A (010) slab of Ru2Ag3LiO6 (C2/m) (d_slab = 13.3 Å) was studied in BEEF-vdW (remark: doubtful: the cells may be in different spin or electronic states, so their differences needn't come from the stated change), where its electron work function equals 5.22 eV.
V(Al)^{0} (site 2 of 6) in Al6CuRu3 (Amm2) (relative to the pure elements, supercell of 30 atoms) was studied in HSE06 (remark: doubtful: it includes the strain energy of another functional's geometry), where its E_form equals 1.80 eV.
Zn6S5Se (C222) was studied in HSE06, where its theoretical width of the largest electronic gap close to EF equals 3.071 eV and its theoretical E_LUMO − E_HOMO equals 3.071 eV.
Within r²SCAN+SOC, V(In)^{0} (site 6 of 6) in In3N2P (P3m1) (relative to the pure elements, supercell of 36 atoms) (remark: doubtful: it includes the strain energy of another functional's geometry) is found to have an E_form of 5.02 eV.
Within HSE06, a (110) slab of NbTi2CN2 (I4mm) (d_slab = 4.3 Å) is found to have a DOS near EF (about ±0.2 eV) of 0.259 states/eV per atom.
V(Tl)^{0} in Au4Tl2S3 (Pmmn) (36 atoms per supercell) was studied in HSE06, where its theoretical width of the largest electronic gap close to EF equals 1.762 eV and its theoretical E_LUMO − E_HOMO equals 0.000 eV. When undoped Au4Tl2S3 (phase not stated) is measured, the band gap is 1.63 eV (direct).
Al4InTi3N8 (P3m1) was studied in HSE06, where its total magnetic moment per atom equals 0.19 μB/atom.
The (110) surface of RbAlO2 (I-42d) (4.0 Å film) was studied in HSE06, where its mean nearest-neighbour (NN) spacing equals 1.984 Å, its separation of the film's two opposite outermost atomic planes equals 2.852 Å and its min. internuclear distance equals 1.653 Å.